Compound; Space group; Theory; V/N [A^3/atom]
KPtTl2; R-3m; r²SCAN+rVV10; 30